Compound, Space group, Theory, Theoretical band gap Eg [eV]
AgCuNiO₄, P2/m, HSE06, 0.16
YTa7O19, P-6c2, HSE06, 4.84
In₂SnTe₂Se₂, P3̄m1, HSE06, 0.68
Cs₃In₁₃As₁₀, R3m, r²SCAN+rVV10, 0.36
Fe₂Ga₃N₅, Cmc2₁, HSE06, 2.73
ScGaTi₂NbSbO₁₂, Cm, HSE06, 3.95
Sb₂TeSe₂, Pnma, HSE06, 1.33
RbBaYWO₆, F4̄3m, HSE06, 3.93
CdGe₆Te₇, R3, HSE06, 0.53
AlSi₄C₄N, Cmc2₁, HSE06, 3.41
TiNb₃O₆, P6₃22, HSE06, 1.40
AgInGeTe₄, I4̄, HSE06, 1.59
AgAuGa₂Te₄, I4̄, r²SCAN+rVV10, 0.29
BeGa₂O₄, I4̄2d, HSE06, 4.76
(ClF₂)(PF₆), C2/c, r²SCAN+rVV10, 4.02
LiGa₃As₂Se₂, P4̄m2, HSE06, 1.72